Simulation summary

Q: What does ωB97M-V//r2SCAN+rVV10 with a CCSD(T) cluster correction give for the reaction O-SiH(NMe2)2* + H → O-SiH(NMe2)(NMeCH2)* + H2 (hydrogen abstraction by a radical; following O-H* + SiH(NMe2)3 → O-SiH(NMe2)2* + HNMe2; the grafted Si is bonded to one O of the surface) on α-cristobalite SiO2(101) with 4.9 Q3 silanols (single Si-OH) per nm² (A = 1.63 nm² per surface cell) (remark: not checked against measurements)?
A: The adsorption energy before reaction, E(adsorbed) − E(separated) is 0.07 eV, the reaction energy from separated reactants to separated products is -0.34 eV, the ΔE_rxn from the separated reactants to the adsorbed products, prior to desorption is -0.38 eV and the energy required to desorb the gaseous product is 0.04 eV.

Q: What does rev-vdW-DF2//r2SCAN+rVV10 give for the etch step (*Ge)(*Si)(*SiH)SiF + HF(g) → (*Ge)(*SiH)SiF2 + *SiH (HF breaking the Si-Si back bond; Ge in place of one of the site's Si neighbours) on (2×1)-reconstructed Si(100) carrying one H on every dimer atom (surface area of 1.18 nm² per cell) (remark: not checked against measurements)?
A: The E_ads of the reactant prior to reaction (more negative = stronger binding) is -0.34 eV and the ΔE from the separated reactants to the product is -0.78 eV.